{"compound": "Si(110) with adsorbed H covering the rest of the surface", "system": "band of the bend of SiH bonded to three Si (2 modes per cell) at the reacting site before the step Cl* + H* → HCl(g) (at two top atoms that face each other across a trough (Ge-Cl and Ge-H)), cell covering 1.3 square nanometres", "method": "PBEsol", "remark": "not checked against measurements", "IR intensity per cell from the dynamic dipole normal to the surface [km/mol]": 1.1}
{"compound": "α-cristobalite SiO2(101) with 4.9 single silanols per nm²", "system": "band of the Si-O stretch of OH bonded to Si (mixed with the bend of OH bonded to Si; the lower in wavenumber of 2 such; one mode per cell) at the reacting site after the step O-HfCl3* + H2O → O-HfCl2(OH)* + HCl (earlier: HfCl4 binds at O-H and loses Cl as HCl), 1.6 nm² cell", "method": "rev-vdW-DF2", "remark": "not checked against measurements; the product may have lower forms", "IR intensity per cell from the dynamic dipole normal to the surface [km/mol]": 65}